Simulation summary

Task: estimate the HSE06 result for Al<sub>2</sub>In<sub>2</sub>Cu<sub>4</sub>S<sub>6</sub>TeSe in #1.
Answer: calculated band gap E<sub>g</sub> 1.8 eV

Q: What does HSE12s give for a neutral nitrogen vacancy defect (site 1 of 2) in Nb<sub>8</sub>CN<sub>3</sub> in #164 (periodic cell with 48 atoms)?
A: The average DOS within approximately ±0.4 eV of the Fermi level is 0.427 states/eV per atom.

Task: estimate the PBEsol result for the (010) surface plane of Au<sub>3</sub>Y<sub>2</sub>La<sub>3</sub> in #71 (d<sub>slab</sub> = 8.0 Å).
Answer: work function Φ 3.2 eV

Task: estimate the PBEsol+DMFT result for ZnRhIrTa in #119.
Answer: largest paramagnetic-state d-shell local moment at long times 0.044 μB and largest unscreened (instantaneous) d-shell local moment 1.187 μB

Q: What does SCAN+rVV10 give for a neutral tin vacancy defect in BiSn<sub>2</sub>Pd<sub>9</sub> in #123 (24 atoms per supercell, pure elements as reference) (remark: doubtful: it includes the strain energy of another functional's geometry)?
A: The energy of formation is 3.4 eV.

Task: estimate the PBEsol result for a neutral titanium vacancy defect in Ti<sub>3</sub>N in #182 (periodic cell with 24 atoms).
Answer: average DOS within approximately ±0.4 eV of the Fermi level 0.919 states/eV per atom

Task: estimate the MS-B86bl result for a (100) thin film of AlPdMg<sub>4</sub> (~10 Å thick).
Answer: work function Φ 3.4 eV

Q: What does BEEF-vdW give for an atomically thin sheet of Nb<sub>2</sub>PtTe<sub>6</sub> in #12 (1L nanosheet)?
A: The average DOS within approximately ±0.2 eV of the Fermi level is 0.254 states/eV per atom.

Q: What does r²SCAN give for bromine replacing oxygen (site 2 of 2) in Ta<sub>2</sub>MgO<sub>6</sub> in #136 (1 out of 24)?
A: The unit-cell parameter a is 4.798 Å, the unit-cell parameter c is 9.296 Å, the average distance from the dopant site to its 3 nearest neighbors is 2.473 Å and the volumetric strain based on volume per atom is 4.257 %.

Q: What does PET-MAD-S 1.6 (machine-learned potential) give for ordered CdSe<sub>0.6</sub>Te<sub>0.4</sub> in #160?
A: The atomic volume is 31 Å^3/atom.

Q: What does SevenNet-l3i5 (machine-learned potential) give for In5AlAs3Sb3 in Amm2?
A: The ΔH<sub>f</sub> is 0.0 eV/atom.

Q: What does PET-OMat-S (machine-learned potential) give for Ni<sub>4</sub>Pd<sub>5</sub>Co<sub>4</sub> in #87?
A: The G<sub>VRH</sub> is 69.93 GPa, the Young's modulus (Voigt–Reuss–Hill average) is 184.3 GPa, the second-order elastic constant C<sub>11</sub> is 235.7 GPa, the second-order elastic constant C<sub>12</sub> is 124.5 GPa, the second-order elastic constant C<sub>13</sub> is 144.4 GPa and the second-order elastic constant C<sub>33</sub> is 219.0 GPa.